* Zn3GaAlN4 in Cc, Ge substituting for Al, 25% Ge: r²SCAN a 14.47 Å, b-axis lattice constant 6.437 Å, lattice constant c 5.634 Å, ⟨dNN⟩ (dopant site, 4-fold coordination) 1.888 Å, volume change per atom 1.024 %